First-principles data

ruthenium monosilicide (space group Pm3̄m, cubic), in shear on (110) along [1-11], other stresses relaxed
functional: r²SCAN
energy increase ΔE relative to the unsheared crystal at 1.4% shear strain: 1.0 meV per atom
energy increase ΔE relative to the unsheared crystal at 3.5% shear strain: 6.1 meV per atom
energy increase ΔE relative to the unsheared crystal at 7% shear strain: 25.6 meV per atom
energy increase ΔE relative to the unsheared crystal at 10.5% shear strain: 58.1 meV per atom